RuWN2 in P4/mmm, on the lattice of ZrWN2 / GGA-PBEsol / density of states within about 0.2 eV of the Fermi energy 0.870 states/eV per atom / mean Fermi speed 3.372 10⁵ m/s
PbZnTe2 in R-3m, at 1 GPa / GGA-PBE / density of states within about 0.2 eV of the Fermi energy 0.186 states/eV per atom / mean Fermi speed 5.799 10⁵ m/s
CsCl-type GdZn, at 4 GPa / DFT-LDA (remark: doubtful) / density of states within about 0.2 eV of the Fermi energy 1.066 states/eV per atom / mean Fermi speed 3.081 10⁵ m/s
AsCoO3 in P4mm, at 5 GPa / GGA-PBE / density of states within about 0.2 eV of the Fermi energy 0.365 states/eV per atom
LiRu2CuO6 in R32 / AM05 / density of states within about 0.2 eV of the Fermi energy 0.661 states/eV per atom
MoVS4 in P-6m2 / GGA-PBE / density of states within about 0.2 eV of the Fermi energy 0.284 states/eV per atom / spin polarization near E_F -38.71 % / highest spin moment of any atom 0.635 μB
AuAg2In in Fm-3m, at 12 GPa / PBE+D3(BJ) / density of states within about 0.2 eV of the Fermi energy 0.254 states/eV per atom / mean Fermi speed 13.89 10⁵ m/s
ordered InP0.5Sb0.5 in P3m1, -1% biaxial strain in the (0001) plane / SCAN / density of states within about 0.2 eV of the Fermi energy 0.030 states/eV per atom
Ta2Nb2AsP3 in Pmm2, +1.2% uniaxial strain along [100] / GGA-PBE (remark: doubtful: the k-mesh, or the interpolation on it, may be too coarse) / density of states within about 0.2 eV of the Fermi energy 0.123 states/eV per atom
Ru2Co2Zn2SiGe in P-4m2, +6.75% shear strain between [100] and [001] / DFT-LDA (remark: doubtful) / density of states within about 0.2 eV of the Fermi energy 0.400 states/eV per atom
MoVS2Se2 in P3m1, +2.4% biaxial strain in the (0001) plane / PBE+D3(BJ) (remark: doubtful: the average over energy may be far from the value at the Fermi level itself, and can even change the other way) / density of states within about 0.2 eV of the Fermi energy 0.303 states/eV per atom / spin polarization near E_F -52.51 %
IrCo3 in Cmmm / DFT-LDA / density of states within about 0.2 eV of the Fermi energy 1.460 states/eV per atom / mean Fermi speed 2.882 10⁵ m/s / spin polarization near E_F -30.91 % / highest spin moment of any atom 1.778 μB
HfZn2Ge in P4/mmm / r²SCAN / density of states within about 0.2 eV of the Fermi energy 0.319 states/eV per atom / mean Fermi speed 7.873 10⁵ m/s
eta-AuSn4 in Ccce / r²SCAN / density of states within about 0.2 eV of the Fermi energy 0.400 states/eV per atom
NbCo2Al in P4/mmm / GGA-PBEsol / density of states within about 0.2 eV of the Fermi energy 0.756 states/eV per atom / mean Fermi speed 3.723 10⁵ m/s
HfTa3Si4 in Pmmm, at 5 GPa / GGA-PBEsol / density of states within about 0.2 eV of the Fermi energy 0.396 states/eV per atom